Simulation summary

| crystal | case | functional | remark | result |
|---|---|---|---|---|
| gaseous SiMe2(CF3) | name: dimethyl(trifluoromethyl)silicon | CCSD(T)//ωB97X-D3(BJ) | not checked against measurements | vertical ionization energy 8.39 eV; adiabatic ionization energy 7.31 eV; vertical electron affinity 1.07 eV; anion vertical detachment energy 2.39 eV |
| gaseous GeBrI | name: bromoiodogermylene | CCSD(T)//ωB97X-D3(BJ) | - | vertical ionization energy 9.37 eV |
| gaseous ZnMeEt | name: ethyl(methyl)zinc | PBE0-D3(BJ)//ωB97X-D3(BJ) | - | vertical ionization energy 8.77 eV |
| gaseous GeMe3(tBu) | name: (tert-butyl)trimethylgermane | B2GP-PLYP-D3(BJ)//ωB97X-D3(BJ) | not checked against measurements | vertical ionization energy 8.97 eV; adiabatic ionization energy 8.00 eV |
| gaseous Ni(PMe3) | name: (trimethylphosphine)nickel | CCSD(T)//ωB97X-D3(BJ) | not checked against measurements; a large triples correction; a ground state's spin is unsure | vertical ionization energy 6.01 eV; adiabatic ionization energy 5.92 eV; adiabatic electron affinity (the anion is in loosely held pieces) -0.28 eV |
| gaseous SiH2(OtBu) | name: (tert-butoxo)dihydridosilicon | CCSD(T)//ωB97X-D3(BJ) | not checked against measurements | vertical ionization energy 7.68 eV; adiabatic ionization energy 6.64 eV; vertical electron affinity 0.49 eV; adiabatic electron affinity 1.25 eV; anion vertical detachment energy 1.93 eV |
| gaseous SiH3(dmp) | name: (3-dimethylaminopropyl)silane | B2GP-PLYP-D3(BJ)//ωB97X-D3(BJ) | not checked against measurements | vertical ionization energy 8.40 eV; adiabatic ionization energy (the cation is rearranged) 7.58 eV |
| gaseous Rh(CNMe) | name: (methyl isocyanide)rhodium | CCSD(T)//ωB97X-D3(BJ) | not checked against measurements | vertical ionization energy 6.66 eV; adiabatic ionization energy 6.60 eV; adiabatic electron affinity 1.07 eV; anion vertical detachment energy 1.39 eV |
| gaseous RuHF3 | name: trifluorohydridoruthenium | PBE0-D3(BJ)//ωB97X-D3(BJ) | not checked against measurements; a ground state's spin is unsure | vertical ionization energy 10.66 eV; adiabatic ionization energy 10.39 eV; vertical electron affinity 1.55 eV; adiabatic electron affinity 3.17 eV |
| gaseous Ge(CH2SiMe3)Cl3 | name: trichloro(trimethylsilylmethyl)germane | r²SCAN-D4//ωB97X-D3(BJ) | not checked against measurements | vertical ionization energy 9.78 eV; adiabatic ionization energy 9.29 eV; adiabatic electron affinity 1.43 eV; anion vertical detachment energy 3.16 eV |
| gaseous MgEt(NH2) | name: amido(ethyl)magnesium | CCSD(T)//ωB97X-D3(BJ) | not checked against measurements | vertical ionization energy 8.65 eV; adiabatic ionization energy 8.10 eV; adiabatic electron affinity 0.18 eV; anion vertical detachment energy 0.63 eV |
| gaseous SBr2 | name: sulfur dibromide | CCSD(T)//ωB97X-D3(BJ) | not checked against measurements | vertical ionization energy 9.25 eV; vertical electron affinity 0.85 eV; adiabatic electron affinity 2.18 eV; anion vertical detachment energy 3.52 eV |
| gaseous Sn(SH)4 | name: tetrakis(sulfanyl)tin | PBE0-D3(BJ)//ωB97X-D3(BJ) | not checked against measurements | vertical ionization energy 9.24 eV; adiabatic ionization energy 8.81 eV; vertical electron affinity 0.47 eV; adiabatic electron affinity 1.58 eV; anion vertical detachment energy 2.71 eV |
| gaseous InMeBr | name: bromo(methyl)indium | B2GP-PLYP-D3(BJ)//ωB97X-D3(BJ) | not checked against measurements | vertical ionization energy 7.78 eV; adiabatic ionization energy 6.81 eV; vertical electron affinity 1.68 eV; adiabatic electron affinity 2.15 eV; anion vertical detachment energy 2.41 eV |
| gaseous SnMe3 | name: trimethyltin | ωB97M-V//ωB97X-D3(BJ) | not checked against measurements | vertical ionization energy 7.20 eV; adiabatic ionization energy 6.30 eV; vertical electron affinity 0.90 eV; adiabatic electron affinity 1.56 eV; anion vertical detachment energy 1.96 eV |
| gaseous SiHFBr2 | name: dibromofluorosilane | CCSD(T)//ωB97X-D3(BJ) | - | vertical ionization energy 11.17 eV; adiabatic ionization energy 10.69 eV |
| gaseous Cu(allyl) | name: (allyl)copper | ωB97M-V//ωB97X-D3(BJ) | not checked against measurements | vertical ionization energy 7.77 eV; adiabatic ionization energy 7.25 eV; vertical electron affinity 0.51 eV; adiabatic electron affinity (the anion is rearranged) 0.58 eV; anion vertical detachment energy (the anion is rearranged) 0.62 eV |
| gaseous GeS | name: germanium monosulfide | CCSD(T)//ωB97X-D3(BJ) | - | vertical ionization energy 10.32 eV |
| gaseous AuS | name: gold monosulfide | PBE0-D3(BJ)//ωB97X-D3(BJ) | not checked against measurements | vertical ionization energy 8.92 eV; adiabatic ionization energy 8.91 eV; vertical electron affinity 2.28 eV; adiabatic electron affinity 2.28 eV; anion vertical detachment energy 2.28 eV |
| gaseous TiCpH | name: (cyclopentadienyl)hydridotitanium | CCSD(T)//ωB97X-D3(BJ) | not checked against measurements | vertical ionization energy 6.70 eV; adiabatic ionization energy 6.63 eV; vertical electron affinity 0.17 eV |
| gaseous As(NMe2)2 | name: bis(dimethylamido)arsenic | r²SCAN-D4//ωB97X-D3(BJ) | not checked against measurements | vertical ionization energy 6.31 eV; adiabatic ionization energy 5.81 eV; vertical electron affinity 0.28 eV; adiabatic electron affinity 0.76 eV; anion vertical detachment energy 1.12 eV |
| gaseous BH2F | name: fluoroborane | CCSD(T)//ωB97X-D3(BJ) | - | vertical ionization energy 12.80 eV; adiabatic ionization energy 11.98 eV |
| gaseous AlMe(vinyl) | name: methyl(vinyl)aluminium | ωB97M-V//ωB97X-D3(BJ) | not checked against measurements | vertical ionization energy 6.92 eV; adiabatic ionization energy 6.05 eV; vertical electron affinity 0.66 eV; adiabatic electron affinity 1.07 eV; anion vertical detachment energy 1.32 eV |
| gaseous c-C6H12 | name: cyclohexane | r²SCAN-D4//ωB97X-D3(BJ) | this method's mean absolute error is over its lab check's limit | vertical ionization energy 9.95 eV |